Calculated properties

Within PBEsol ΔSCF on r2SCAN+rVV10 geometries, a surface Mo atom (bonded to H and 10 Mo; level with the adsorbate-free surface's top heavy atom; one of 2 alike) beside reacted SiH3Cl (split into SiH2 (on Mo), H (on Mo) and Cl (on Mo)) on pristine molybdenum (110) substrate (surface concentration Γ = 0.89 nm⁻²) (remark: its lab check passed, but had no case like this; other products may be lower) is found to have a core-level Mo 3d5/2 binding energy (from the Fermi level, calibrated to one measured line) of 227.73 eV and a core-level Mo 3d5/2 binding-energy shift (relative to the substrate's own line) of -0.17 eV.

Within RPBE, an isolated Ta adatom at the A-type step (square microfacet) of Os(0001) (remark: the same calculation in r2SCAN+rVV10 missed its lab check on barriers) is found to have a hopping barrier on the upper terrace of 0.573 eV, a hopping barrier along the step's foot of 1.143 eV, a barrier for descending the step by a hop, from its upper edge of 1.147 eV, a Ehrlich-Schwoebel barrier by a hop (descent saddle less terrace saddle) of 0.704 eV, a barrier for descending the step by exchange, from its upper edge of 0.853 eV and a Ehrlich-Schwoebel barrier by exchange (descent saddle less terrace saddle) of 0.410 eV.

Within PBE0-D3(BJ)/SMD//B3LYP-D4, F⁻ attack on Si(OH)F2-OH with Si–O bond breaking in aqueous medium (explicit solvation by 3 further H2O, 1 mol dm⁻³ etchant, by an associative mechanism) (remark: this method missed its lab check) is found to have a Gibbs energy barrier at 25 °C (largest rise from the reactants or any minimum reached first) of 72.8 kJ/mol and a log10 of the Eyring rate per bond in s⁻¹ (25 °C, 1 mol/L of etchant) of 0.0.

Within HSE06-D3(BJ)//r2SCAN+rVV10 with a CCSD(T) cluster correction, the reaction O-AlMeCl* + N2H4 → O-AlCl(NHNH2)* + CH4 (co-reactant's ligand exchange; following O-H* + AlMe2Cl → O-AlMeCl* + CH4; the grafted Al is bonded to one O and one OH of the surface) on α-cristobalite SiO2(101) at a hydroxyl coverage of 4.9 nm⁻² (one OH per silanol Si) (cell area 1.63 nm²) (remark: not checked against measurements; includes a rearrangement of the surface) is found to have an adsorption energy before reaction (negative if bound) of -1.27 eV.

An ordered alloy with Cu on 1 of 8 Ti sites in TiN (Fm-3m) (neutral Ti7CuN8 cell of symmetry R3m, in tension along [100], other stresses relaxed) was studied in GGA-PBEsol (remark: the cell distorts with no load, and only one orientation of that was followed), where its true tensile stress (at 1% tensile strain) equals 3.39 GPa, its true tensile stress (at 2.5% tensile strain) equals 8.42 GPa, its true tensile stress (at 5% tensile strain) equals 15.8 GPa, its true tensile stress (at 6.2% tensile strain) equals 18.3 GPa, its true tensile stress (at 7.5% tensile strain) equals 20.0 GPa and its true tensile stress (at 8.8% tensile strain) equals 21.0 GPa.

The band of the bend of CH bonded to two C and Pt (mixed with the C-C stretch of CH bonded to two C and Pt; the 4th highest in wavenumber of 6 such; one mode per cell) at the reacting site after the step Pt(MeCp)Me3 → C9H15Pt* + H* (Pt(MeCp)Me3 dissociates at a C-H bond of the ring's methyl) on Ir(111), with a quarter layer of O in fcc hollows (2×2) (1.0 nm² cell) was studied in GGA-PBEsol (remark: such values missed their lab check in r2SCAN+rVV10; the product may have lower forms), where its harmonic wavenumber equals 1006 cm-1.

Within HSE06 hybrid DFT, S(As)–Ga(As) in GaAs (charge +1, spin 1, about Cs symmetry, nucleus: Ga with 3 As at 2.43 to 2.47 Å and 1 Ga at 2.52 Å, 2.52 Å from the atom with the most spin, mean of 2 alike) (remark: the ground state is unsure) is found to have a net spin on the atom (in its Voronoi cell) of 0.191 electrons, a net s spin on the atom (in its PAW sphere) of 0.020 electrons, a net p spin on the atom (in its PAW sphere) of 0.140 electrons and a net d spin on the atom (in its PAW sphere) of 0.017 electrons.

Within HSE06 ΔSCF on r2SCAN geometries, an O atom (of a hydroxyl; neighbours Zn at 2.04 Å (which has 4 O), In at 2.16 Å (6 O), Zn at 2.20 Å (5 O); H at 0.974 Å; 0.97 Å from the defect) at interstitial H (charge +1; as a hydroxyl; nearest metals Zn at 2.4 Å, Zn at 2.5 Å, Zn at 2.5 Å, In at 2.6 Å and Zn at 2.6 Å) in amorphous In-Zn oxide (In:Zn = 1:2) (remark: a learned potential made the glass; without the cell's charged background, about 0.2 eV higher per unit of positive charge) is found to have a core-level O 1s binding-energy shift (relative to its element's mean in the defect-free film) of 2.09 eV.

Within r2SCAN meta-GGA, He trapped at a vacancy in Al (Fm-3m) (remark: not checked against measurements) is found to have a log10 of the vacancies per host atom needed to trap half of the He (100 °C) of -36.6, a log10 of the vacancies per host atom needed to trap half of the He (400 °C) of -20.1 and a log10 of the vacancies per host atom needed to trap half of the He (800 °C) of -12.4.

Within r2SCAN meta-GGA, polar orthorhombic (Pca21) ZrO2 with Lu on 6.25% of the cation sites and compensating vacancies on 1.56% of the O sites (ε = +2% (biaxial), (001) film, Zr30Lu2O63 SQS supercell, uniform P reversal along the tetragonal-mediated path) (remark: not checked against measurements; the tetragonal structure is no minimum here, so the path may pass by others) is found to have a switching barrier of 24.1 meV per formula unit, an energy of the reversed state relative to the start, with the dopants left in place of 7.7 meV per formula unit and a spontaneous polarization (half the charge switched along c) of 39.2 μC/cm².

HCOOH(ads) → HCO(ads) + OH(ads) on EtCp-precovered Ru(10-15) (1.8 (EtCp) per nm²) (supercell area of 1.69 nm²) was studied in RPBE//rev-vdW-DF2 (remark: not checked against measurements; an adsorbed state may be short-lived), where its reaction energy (each species adsorbed separately) equals -0.63 eV.

Within r2SCAN on HSE06 geometries, Mg(Hf)–Mg(Hf) in HfO2 (No. 29) (charge -1, spin 1/2, about C1 symmetry, nucleus: Mg with 7 O at 1.95 to 2.35 Å, part of the defect, 2.06 Å from the atom with the most spin) (remark: this charge is never the stable one; the electron may be partly the host's own; the sign means little, as η is near 1) is found to have a quadrupole coupling eQVzz/h of ²⁵Mg of 6.18 MHz.

A surface Ti atom (bonded to H and 9 Ti, and to N and C of the adsorbate; 0.1 Å above the adsorbate-free surface's top heavy atom) beside reacted SiMe2(NMe2)2 (split into C4H10NSi (on Ti), 2 × H (on Ti) and C2H6N (on Ti)) on pristine titanium (0001) substrate (surface concentration Γ = 0.84 nm⁻²) was studied in RPBE ΔSCF on r2SCAN+rVV10 geometries (remark: its lab check passed, but had no case like this; other products may be lower), where its core-level Ti 2p3/2 binding energy (from the Fermi level, calibrated to one measured line) equals 453.83 eV and its core-level Ti 2p3/2 binding-energy shift (relative to the substrate's own line) equals 0.10 eV.

Within GGA-PBEsol, the band of the torsion of CH3 bonded to N (mixed with the skeletal bend at Hf bonded to C and three N; Hf-N stretch of N bonded to two C and Hf; the lower in wavenumber of 2 such; one mode per cell) at the reacting site after the step C-H* + Hf(NMe2)4 → C-Hf(NMe2)3* + HNMe2 on H-terminated diamond(111) (one H per surface C atom) (0.9 nm² surface cell) (remark: the product may have lower forms; less sure, as it couples to atoms that were held) is found to have a harmonic wavenumber of 286 cm-1.

Within r2SCAN meta-GGA, ZnO (P63mc) (wurtzite structure, under a constant hydrostatic pressure of 4 GPa, in shear on (0001) along [1-100], other stresses relaxed, stress and strain counted from the hydrostatic state) is found to have a distance between the Zn-O neighbours that the load stretches most (at 0% shear strain) of 1.965 Å, a distance between the Zn-O neighbours that the load stretches most (at 1.4% shear strain) of 1.965 Å, a distance between the Zn-O neighbours that the load stretches most (at 3.5% shear strain) of 1.965 Å, a distance between the Zn-O neighbours that the load stretches most (at 7% shear strain) of 1.965 Å, a distance between the Zn-O neighbours that the load stretches most (at 10.5% shear strain) of 1.967 Å and a distance between the Zn-O neighbours that the load stretches most (at 14% shear strain) of 1.969 Å.

N diffusion along the coincidence interface of Ir(111) with N-terminated wurtzite AlN(000-1) (matched at 4:3 surface cells, rotated by 30°, AlN strained by 1% and 1%) was studied in r2SCAN meta-GGA (remark: this method missed its lab check; an idealized interface), where its activation energy including any defect formation (along [-101]) equals 0.95 eV, its activation energy including any defect formation (along [1-21]) equals 0.95 eV, its activation energy in the easiest direction minus the bulk's equals -1.31 eV and its activation energy in the easiest direction minus the bulk's, plus the segregation energy equals -3.05 eV.

Within transition-state theory on rev-vdW-DF2//r2SCAN+rVV10, the etch step (*NH)(*O)SiF2 + H2O(g) → (*NH)SiF2(OH) + *OH (H2O breaking the Si-O back bond; once the site has reacted with 1 HF) on amorphous Si2N2O surface with 1.7 NH2/nm², 3.4 OH/nm² and 3.4 NH/nm² (at the Si (initially F 1.58/1.60 Å, O 1.62 Å, N 1.68 Å) where the 1.62 Å bond breaks, 1.18 nm² cell area) (remark: r2SCAN+rVV10 missed its lab check on barriers; a higher saddle may lie on the way; its edge-sharing tetrahedra may be unusually reactive; one patch of a glass that a learned potential made; one site of one small amorphous model; the surface is metastable, as it has a lower form) is found to have a log10 of the rate constant of crossing the barrier in s⁻¹ (from the adsorbed state, 25 °C) of -14.7, a log10 of the rate constant of crossing the barrier in s⁻¹ (from the adsorbed state, 250 °C) of -3.2 and a log10 of the rate constant of crossing the barrier in s⁻¹ (from the adsorbed state, 600 °C) of 2.8.

Within ωB97M-V/SMD//B3LYP-D4 with 12 explicit outer waters, the aqueous complexation reaction [Ge(C2O4)(OH)4]²⁻ + C2H2O4 = [Ge(C2O4)2(OH)2]²⁻ + 2 H2O (ligand, in any protonation state: oxalate) (remark: not checked against measurements, and ωB97M-V/SMD's mean absolute error on binding constants is 2.5 log units) is found to have a log10 of the equilibrium constant at 25 °C of 11.5 and a standard Gibbs energy of reaction at 25 °C of -65.6 kJ/mol.

Within r2SCAN+rVV10, monoclinic (P21/c) Hf0.5Zr0.5O2 with Si on 3.12% of the cation sites and Ce on 3.12% of the cation sites (stress-free, one quasi-random Hf15Zr15SiCeO64 cell) is found to have an effective coordination number of Si of 4.0, a mean bond length of Si of 1.672 Å, an effective coordination number of Hf of 6.6, a mean bond length of Hf of 2.127 Å, an effective coordination number of Zr of 6.6 and a mean bond length of Zr of 2.134 Å.

the aqueous cleavage of the Si-Ge bond of SiH2(GeH3)-GeH3 (a cluster model of SiGe) by F⁻ (2 further explicit waters, etchant at 1 mol/L, associative path) was studied in DLPNO-CCSD(T)/CBS//B3LYP-D4 plus ωB97M-V/SMD solvation (remark: this method missed its lab check), where its Gibbs energy of the reactant complex relative to the separated reactants (25 °C) equals 36.4 kJ/mol, its Gibbs energy of the first transition state relative to the separated reactants (Si-F forms, 25 °C) equals 59.9 kJ/mol, its Gibbs energy of the first intermediate relative to the separated reactants (adduct, 25 °C) equals 30.0 kJ/mol, its Gibbs energy of the second intermediate relative to the separated reactants (with the bond broken and a new group on the center, 25 °C) equals 58.8 kJ/mol, its Gibbs energy of the third intermediate relative to the separated reactants (with the bond broken and a new group on the center, 25 °C) equals 58.4 kJ/mol and its Gibbs energy of the fourth transition state relative to the separated reactants (H transfer, 25 °C) equals 72.2 kJ/mol.

Within rev-vdW-DF2//r2SCAN+rVV10, the reaction O-H* + O-Mg(EtCp)* → (O)2Mg* + EtCpH (later ligand exchange; following O-H* + Mg(EtCp)2 → O-Mg(EtCp)* + EtCpH; the grafted Mg is bonded to one O and two OH of the surface) on hydroxylated MgO(111), with 13.1 bridging OH per nm² (cell area 0.91 nm²) (remark: not checked against measurements) is found to have a reaction energy (to the separated products) of 2.49 eV.

Within r2SCAN molecular dynamics, the recoil ejection of W from the surface of H-modified W(110) (1.2 H nm⁻² added to the bare surface) (0 K, 0.85 nm² cell, one trajectory: W kicked outward along the normal with 11.1 eV, 10 W-W and 1 W-H bonds to the surface, 1.10 Å below the topmost atom) is found to have a magnetic moment within the W's atomic spheres (at 164.27 fs) of 4.38 μB, a magnetic moment within the W's atomic spheres (at 211.48 fs) of 4.49 μB and a magnetic moment within the W's atomic spheres (at 267.52 fs) of 4.53 μB.

Within r2SCAN on r2SCAN+rVV10 geometries, P3̅m1 HfS2 with N at 1.7×10²¹ cm⁻³ on 5.56% of S sites (layered bulk, neutral dopants in a periodic supercell, undoped r2SCAN+rVV10 lattice parameters, without SOC) (remark: not checked against measurements) is found to have a number of free holes per dopant of 1.

substitutional Zn on an Al site near the amorphous Al2O3/amorphous InGa3Zn2O8 interface (layer: amorphous Al2O3, distance from interface 2: 2.0 Å, bonded atoms: 4 O) was studied in HSE06 hybrid DFT (remark: one site in one model; involves a charge at which the stack's own anions bond to each other; not converged with the cell's size; this method missed its lab check), where its transition level above valence band of amorphous InGa3Zn2O8 (+1/-1) equals 1.60 eV, its transition level below conduction band of amorphous InGa3Zn2O8 (+1/-1) equals 1.26 eV, its transition level above valence band of amorphous Al2O3 (+1/-1) equals 1.26 eV and its transition level below conduction band of amorphous Al2O3 (+1/-1) equals 4.18 eV.